Simulation summary

When Mg4HfZrTi2O12 in R3 is calculated with SevenNet-0+D3(BJ) (machine-learned potential), the V/N is 10.9 Å³ per atom.
When a (101)-oriented surface of BaZnTiSe4 in P4/nbm (9.6 Å film) is calculated with HSE06, the calculated minimum direct band gap is 2.470 eV.
We ran TASK on a neutral missing S atom (next to 2 Pt and 1 Ta) in TaPt2S2Se4 in Cm (27-atom cell) and found that its density of states within about 0.4 eV of the Fermi energy is 0.318 states/eV per atom.
When CaMg2Ir in Cmcm is calculated with PBEsol, the density of states within about 0.4 eV of the Fermi energy is 0.431 states/eV per atom.
When a (100) thin film of ordered Cd0.6Zn0.4S (about 8 Å thick ({110} on the underlying cubic axes), with Se for the outermost S) is calculated with PBEsol, the ionization potential is 5.68 eV.
When a (101)-oriented surface of ordered Mg0.8Zn0.2In in P4/mmm (9.4 Å film) is calculated with r2SCAN, the density of states within about 0.2 eV of the Fermi energy is 0.350 states/eV per atom.
When a (11-20)-oriented surface of Nb3WC4 in R-3m (4.7 Å film) is calculated with PBEsol, the density of states within about 0.2 eV of the Fermi energy is 0.574 states/eV per atom.
We ran HSE06 on a (100)-oriented surface of NbRhAu in I4mm (8.4 Å film) and found that its density of states within about 0.2 eV of the Fermi energy is 0.602 states/eV per atom.
We ran r2SCAN on Cd substituting for Sn in PdAuSn4 in P4/mmm (25% Cd) and found that its density of states within about 0.4 eV of the Fermi energy is 0.344 states/eV per atom.
When a (010)-oriented surface of InGaAlP3 in Cc (17.8 Å film) is calculated with HISS, the calculated minimum direct band gap is 2.666 eV.
When a (110)-oriented surface of CoGaGe in F-43m (11.8 Å film) is calculated with WC (remark: doubtful: it includes the strain energy of another functional's geometry), the surface energy per unit area is 1.34 J/m^2.
We ran r2SCAN+D3(BJ) on a (010)-oriented surface of ordered Mg0.25Zn0.75S in Cm (5.8 Å film) and found that its electron affinity (EA) is 3.10 eV.